Calculated properties

HSE06 predicts that the V_Mo[0] defect (site 4 of 4) in Mo13Nb3 (space group Pm-3m) (supercell of 32 atoms, under molybdenum-rich conditions) (remark: doubtful: it includes the strain energy of another functional's geometry) has a ΔE_f of 3.9 eV.
LDA predicts that the V_As[0] defect (site 3 of 4) in Al5GaAs4Sb2 (space group P3m1) (48-atom host supercell, chemical potentials taken from the elemental phases) (remark: doubtful: it includes the strain energy of another functional's geometry) has a ΔE_f of 3.9 eV.
BLYP predicts that a neutral O interstitial in Ba4Sn2Bi5 (space group P-1) (33-atom cell, from the pure elements) (remark: doubtful: it includes the strain energy of another functional's geometry) has a ΔE_f of -3.1 eV.
r2SCAN predicts that a neutral Ar interstitial in Au7Ag2 (space group P-31m) (27-atom cell, Au-rich) has a ΔE_f of 8.5 eV.
PBEsol predicts that a neutral Ni vacancy (site 2 of 4) in Ni9CuSi2 (space group P4/mmm) (48-atom cell, from the pure elements) has a ΔE_f of 1.6 eV.
vdW-DF-cx gives the Ni_Zn[0] defect (site 3 of 3) in Zn3AuNi4 (space group Pmma) (32-atom host supercell, chemical potentials taken from the elemental phases) (remark: doubtful: it includes the strain energy of another functional's geometry) a ΔE_f of 0.7 eV.
r2SCAN gives the V_Ag[0] defect in CoAgRb2Cl6 (space group Fm-3m) (40-atom host supercell, chemical potentials taken from the elemental phases) (remark: doubtful: the run may have ended in a false, metastable or unconverged electronic or spin state) a ΔE_f of 2.0 eV.
AM05 predicts that a neutral As vacancy in Ga4NP2As (space group Pmm2) (32-atom cell, from the pure elements) (remark: doubtful: it includes the strain energy of another functional's geometry) has a ΔE_f of 2.1 eV.
PBEsol gives the Au_Cu[0] defect (next to 2 Au, 6 Cu and 4 Ga) in Ga2Cu5Au (space group I4/mmm) (32-atom host supercell, chemical potentials taken from the elemental phases) a ΔE_f of 0.2 eV.
PET-OMat-S+D3(BJ) (machine-learned potential) gives the V_Cd[0] defect (site 2 of 3) in Hg2Cd3Te5 (space group Cm) (30-atom host supercell, chemical potentials taken from the elemental phases) a ΔE_f of 2.0 eV.
rev-vdW-DF2 predicts that the V_Se[0] defect in PtTi3Se6 (space group R-3) (30-atom host supercell, chemical potentials taken from the elemental phases) (remark: doubtful: it includes the strain energy of another functional's geometry) has a ΔE_f of 2.6 eV.
r2SCAN predicts that the Ti_Si[0] defect (next to 4 Mo, 2 Si and 4 Ti) in Mo4Ti2Si5 (space group C2/c) (44-atom host supercell, chemical potentials taken from the elemental phases) has a ΔE_f of 1.8 eV.
HSE06 predicts that the V_Mg[0] defect (next to 4 Ga and 8 Mg) in GaMg2 (space group R32) (supercell of 24 atoms, under gallium-rich conditions) (remark: doubtful: it includes the strain energy of another functional's geometry) has a ΔE_f of 0.6 eV.
PBEsol predicts that the O_i[0] defect in RhLa2CaBa (space group P4/mmm) (30-atom host supercell, chemical potentials taken from the elemental phases) has a ΔE_f of -5.3 eV.
LDA predicts that the H_i[0] defect in IrMgRbCl6 (space group P312) (27-atom host supercell, chemical potentials taken from the elemental phases) (remark: doubtful: it includes the strain energy of another functional's geometry) has a ΔE_f of 0.6 eV.
r2SCAN gives the Cr_Al[0] defect in AlPt2Cr (space group P4/mmm) (32-atom host supercell, chemical potentials taken from the elemental phases) (remark: doubtful: the run may have ended in a false, metastable or unconverged electronic or spin state) a ΔE_f of 2.0 eV.